Simulation summary

(101) surface of α-cristobalite SiO2 with a single-silanol density of 4.9 nm⁻², ordered monolayer of the silanetriol C7H10O3Si (O-H* + R-Si(OH)3 → O-Si(OH)2R* + H2O, R = benzyl), molecules packed at 2.45 per nm², 1 to a cell by r2SCAN+rVV10 on rev-vdW-DF2 geometries (remark: this kind of calculation missed its lab check; such changes were mostly too negative; the silanes aren't cross-linked) => vacuum level shift ΔE_vac on coating, excluding band bending -1.13 eV
bare monoclinic HfO2(001), ordered monolayer of the amine C8H19N (R-NH2 → RNH2*, R = octyl), 3.79 molecules per nm², 1 per cell by r2SCAN+rVV10 on rev-vdW-DF2 geometries (remark: this kind of calculation missed its lab check; such changes were mostly too negative) => vacuum level shift ΔE_vac on coating, excluding band bending -2.53 eV
adsorbate-free TiN(100), ordered monolayer of the amine C8H19N (R-NH2 → RNH2*, R = octyl), molecules packed at 3.74 per nm², 1 to a cell by rev-vdW-DF2 (remark: this kind of calculation missed its lab check; such changes were mostly too negative) => work function change upon coating -1.58 eV
pristine Cu(111), ordered monolayer of the thiol C8H18S (R-SH → RS* + ½ H2, R = octyl), molecules packed at 5.21 per nm², 2 to a cell by optB88-vdW on rev-vdW-DF2 geometries (remark: this kind of calculation missed its lab check; without the metal adatoms that real thiolates bind; such changes were mostly too negative; noisy by about 0.05 eV) => work function change upon coating -1.30 eV
pristine Co(0001), ordered monolayer of the thiol C11H24S (R-SH → RS* + ½ H2, R = undecyl), molecules packed at 5.44 per nm², 2 to a cell by BEEF-vdW on rev-vdW-DF2 geometries (remark: this kind of calculation missed its lab check; such changes were mostly too negative) => work function change upon coating -1.53 eV
pristine W(110), ordered monolayer of the amine C18H39N (R-NH2 → RNH2*, R = octadecyl), molecules packed at 4.04 per nm², 2 to a cell by BEEF-vdW on rev-vdW-DF2 geometries (remark: this kind of calculation missed its lab check; such changes were mostly too negative) => work function change upon coating -2.70 eV
bare monoclinic WO3(001), ordered monolayer of the phosphonic acid C2H7O3P (R-PO(OH)2 → RPO3H* + H*, R = ethyl, H* on a surface anion), 1.84 molecules per nm², 1 per cell by optB88-vdW on rev-vdW-DF2 geometries (remark: this kind of calculation missed its lab check; such changes were mostly too negative; protons moved, so the layer isn't quite the equation's product) => vacuum level shift ΔE_vac on coating, excluding band bending -1.17 eV
clean α-Al2O3(0001) surface, ordered monolayer of the sulfonic acid C8H18O3S (R-SO3H → RSO3* + H*, R = octyl, H* on a surface anion), molecules packed at 5.11 per nm², 1 to a cell by r2SCAN+rVV10 on rev-vdW-DF2 geometries (remark: this kind of calculation missed its lab check; such changes were mostly too negative) => vacuum level shift ΔE_vac on coating, excluding band bending -2.05 eV